Calculated properties

| Crystal | Symmetry | Case | Method | Remark | Result |
|---|---|---|---|---|---|
| TiZnIn2 | P4/mmm | Mn substituting for Ti, 12.5% Mn | DFT (PBEsol) | doubtful | net spin moment of the cell 3.8 μB |
| CsVP2S7 | C2 | neutral S vacancy (site 2 of 4), 33-atom cell | r2SCAN meta-GGA | - | net spin moment of the cell 6 μB; largest spin moment on one atom 1.807 μB |
| layered LiCrO2 | R-3m | N substituting for O, 1 in 14 | r2SCAN meta-GGA | not the ground state | net spin moment of the cell 20 μB; largest spin moment on one atom 2.860 μB |
| AgBC4N4 | P-43m | Cl incorporated on the C sublattice, with 3.57% chlorine | DFT-LDA | - | net spin moment of the cell 1 μB; largest spin moment on one atom 0.868 μB |